Mo(110), with half a layer of O in threefold hollows (2×1), surface Mo atom (bonded to 2 O and 10 Mo, and to F of the adsorbate; 1.1 Å below the adsorbate-free surface's top heavy atom) beside adsorbed atomic F, coverage 0.89 per nm² / PBEsol ΔSCF on r²SCAN+rVV10 geometries (remark: its lab check passed, but had no case like this) / Fermi-referenced Mo 3d5/2 XPS binding energy calibrated to a single measured peak 228.35 eV / ΔBE(Mo 3d5/2) vs. the substrate peak 0.45 eV